Rb2TeCl3Br3 (R3m), +4.5% uniaxial strain along [11-20], other dimensions held | HSE06@PBE | computed energy gap 2.93 eV
Al6GaYO12 (P1) | r2SCAN | me* 0.39 m0
AlNbTiC (P-3m1), under uniaxial strain of +2.4% in the [1-100] direction | PET-OMat-S (machine-learned potential) | V/N 14.6 A^3/atom
CuAgNaF4 (Pc) | LDA | max. atomic spin moment ms 0.654 μ_B
tungsten dioxydibromide (WO2Br2) (Pmma), under uniaxial strain of -1% in the [100] direction | rev-vdW-DF2 | V/N 24.9 A^3/atom
ScNaSe2O6 (Pnma), +4.5% shear, axes [010] and [100] | r2SCAN | shear stress 0.554 GPa
Tl2ClBr (P4/mmm) | LDA | V/N 27.2 A^3/atom
MnTiSi2 (Pmn2_1) | PW91 | computed energy gap 0.00 eV
NbRbF3 (Pm-3m), P = 12 GPa | PBE | DOS within ~0.2 eV of EF 1.006 states/eV per atom
ZrHfSi2O8 (I-4m2) | PBEsol | V/N 10.8 A^3/atom
bismuth tantalate (BiTaO4) (Cmmm) | PBE | mass per unit volume 8.647 g/cm³ | average nearest-neighbour interatomic distance 2.057 angstrom | lattice parameter a 7.254 angstrom | lattice constant b 7.396 angstrom | cell length c 3.250 angstrom | average distance from the Bi site to its 6 nearest neighbors 2.359 angstrom [experiment: BiTaO4 (phase not stated): density 9.149 g/cm³ (from XRD lattice parameters)]
Zn5CdSe6 (P3m1) | PBE+D3 | V/N 23.5 A^3/atom
4H-silicon | PBEsol | c33 201.9 GPa | c44 50.52 GPa | Poisson's ratio νH in the Hill approximation 0.234 | HV (empirical estimate) 9.183 GPa | longitudinal sound speed in the polycrystalline material 8.674 km/s | isotropic aggregate VS 5.114 km/s [experiment: Si (Fd-3m): Poisson's ratio 0.27 (298 K), longitudinal speed of sound 9 km/s (293 K), transverse speed of sound 5420 m/s, or 5.42 km/s (average value); Si (diamond, Fd-3m): Knoop hardness 11.28 GPa (300 K)]
Ga7Zn2Ni4 (C2/m) | PBE | E_form -0.25 eV atom⁻¹
niobium diselenide (NbSe2), 2D slab, isotropic in-plane strain of +2.4% | SevenNet-0 (machine-learned potential) (remark: without LO-TO splitting) | top zone-centre optical mode 261 cm⁻¹
NbTaN2 (P3m1), P = 20 GPa | PBEsol | DOS within ~0.4 eV of EF 0.291 states/eV per atom
MgSiO3 (C2/m), +4.5% biaxial strain in the (001) plane | PBE | computed minimum direct energy gap 4.203 eV [experiment: unstrained MgSiO3 (enstatite, Pbca): band gap 8.8 eV (300 K, normal-incidence specular reflectance)]
vacancy-ordered double perovskite Cs2SnCl6 (Fm-3m) | PBEsol+D3 | computed energy gap 2.13 eV [experiment: band gap 3.9 eV (vacancy-ordered double perovskite)]
HfSnO4 (P-42_1m) | PBE | mass per unit volume 7.879 g/cm³ | average nearest-neighbour interatomic distance 2.090 angstrom | lattice parameter a 4.845 angstrom | cell length c 6.485 angstrom | average distance from the Hf site to its 6 nearest neighbors 2.095 angstrom
Al5Ga3N8 (Cm), under biaxial strain of -1.5% in the (001) plane, other dimensions fixed | HSE06@PBE | computed energy gap 4.84 eV
ZnMgSi2N4 (P2_1), [100] axis strained by +1.6%, remaining dimensions unchanged | PBEsol | average nearest-neighbour interatomic distance 1.828 angstrom | shortest Mg–X distance (X in the first shell) 2.065 angstrom | longest Mg–neighbour distance in the first coordination sphere 2.123 angstrom
IrCoGe (P63/mmc) | MACE-MPA-0 (machine-learned potential) | bulk modulus B 273 GPa
SnSiO4 (I41md), -2.4% biaxial strain in the (001) plane | r2SCAN+rVV10 | me* 0.31 m0
PtHfS4 (P2/m), biaxially strained by +0.75% in the (100) plane | PET-MAD-S 1.6+D3(BJ) (machine-learned potential) | V/N 20.7 A^3/atom